First-principles data

r2SCAN+rVV10 run on rubidium lithium chromium iodide (Rb2LiCrI6) in P-3m1 finished: magnetic moment per atom = 0.30 μB/atom
r2SCAN run on Hf3FeRh2 in P4/mmm, (101) surface, 11.9 Å film finished: magnetic moment per atom = 0.16 μB/atom
HISS run on Heusler TaCo2Al(110) surface, 4.2 Å film finished: magnetic moment per atom = 0.50 μB/atom
r2SCAN run on V3Mn2Fe in P4/mmm, (101) surface, 10.8 Å film (remark: doubtful) finished: magnetic moment per atom = 0.25 μB/atom
r2SCAN+rVV10 run on CoPt2 intermetallic in I4/mmm, (100) surface plane, 4.0 Å film finished: magnetic moment per atom = 1.09 μB/atom
PBEsol run on Fe4Pt2Pd2Ni intermetallic in C2/m, (100) surface plane, 21.5 Å film finished: magnetic moment per atom = 1.52 μB/atom
LDA run on Sr3Co2O4Cl2(101) surface in I4/mmm, 7.6 Å film finished: magnetic moment per atom = 0.42 μB/atom
HSE06+D3(BJ) run on gadolinium telluride (GdTe3) in Cmcm finished: magnetic moment per atom = 1.75 μB/atom
r2SCAN run on CrRuIrGa intermetallic in F-43m, (110) surface plane, 8.4 Å film (remark: not the ground state; doubtful) finished: magnetic moment per atom = 0.56 μB/atom
r2SCAN run on Pt3PdNi4 intermetallic in P4mm, (110) surface plane, 3.8 Å film finished: magnetic moment per atom = 0.69 μB/atom
HSE06 run on FeCoPdNi intermetallic in P4mm, (110) surface plane, 3.6 Å film finished: magnetic moment per atom = 1.66 μB/atom
vdW-DF2 run on LaFeSn3 intermetallic in I4mm, (100) surface plane, 9.3 Å film finished: magnetic moment per atom = 0.25 μB/atom
r2SCAN+rVV10 run on tantalum chromium selenide (Ta2CrSe6) in C2/m finished: magnetic moment per atom = 0.28 μB/atom
HSE12 run on TaCo4Al3 in I4/mmm, (100) surface, 6.1 Å film finished: magnetic moment per atom = 0.63 μB/atom
HISS run on Fe2CoPtNi2 intermetallic in P4mm, (110) surface plane, 3.6 Å film finished: magnetic moment per atom = 1.85 μB/atom
r2SCAN+rVV10 run on MnPt2Zn8 in Immm, (010) surface, 3.5 Å film (remark: not the ground state) finished: magnetic moment per atom = 0.41 μB/atom
HSE06 run on cesium chromium selenide (CsCrSe2) in R-3m finished: magnetic moment per atom = 0.75 μB/atom
r2SCAN+D3(BJ)-ATM run on TiAu2 intermetallic in I4/mmm, (101) surface plane, 12.7 Å film finished: magnetic moment per atom = 0.25 μB/atom
r2SCAN run on La3Fe2B2N3 in I4/mmm, (100) surface, 7.3 Å film finished: magnetic moment per atom = 0.40 μB/atom
HSE06 run on Mg5MnPt6 intermetallic in Immm, (001) surface plane, 18.7 Å film finished: magnetic moment per atom = 0.41 μB/atom
HSE06 run on MnFe2Co3 intermetallic in P4/mmm finished: magnetic moment per atom = 2.35 μB/atom
HSE06 run on CoPd4 in C2/m (remark: doubtful: the cells may be in different spin or electronic states, so their differences needn't come from the stated change) finished: magnetic moment per atom = 0.73 μB/atom
BLYP run on RuIr2Co intermetallic in P4/mmm, (110) surface plane, 7.5 Å film (remark: doubtful) finished: magnetic moment per atom = 0.33 μB/atom
PBEsol run on Fe2Pd3Ni intermetallic, (100)-oriented film, about 12 Å thick ({112} on the underlying tetragonal axes), with Mn for the outermost Fe finished: magnetic moment per atom = 1.41 μB/atom